Simulation summary

CsCuO (Cmcm) by r2SCAN+rVV10, harmonic → min. optical phonon freq. at Γ (DFT-r2SCAN, neg. if imag.) 44 1/cm, highest zone-centre mode frequency from r²SCAN, neglecting LO–TO splitting 633 1/cm, ω_min at cell-doubling q-points (r2SCAN, negative if imaginary) 23 1/cm, frequency of the most unstable phonon mode from r2SCAN (negative, or 0 if all modes are stable) 0 1/cm, maximum phonon energy ħω_max (r²SCAN) 657 1/cm, mean vibrational frequency from the r²SCAN functional 211 1/cm